First-principles data

Q: What does r2SCAN+rVV10 with HSE06 band edges give for the α-Pa(110)/aragonite-type LaBO<sub>3</sub>(011) interface (remark: this method failed a lab check: a barrier's change between two metals on one substrate)?
A: The electron injection barrier is 1.58 eV and the hole injection barrier is 5.15 eV.

Q: What does r2SCAN+rVV10 with HSE06 band edges give for the tetragonal TiAl(001)/fluorite CaF<sub>2</sub>(111) interface (remark: this method failed a lab check: a barrier's change between two metals on one substrate)?
A: The electron injection barrier is 2.01 eV and the hole injection barrier is 7.49 eV.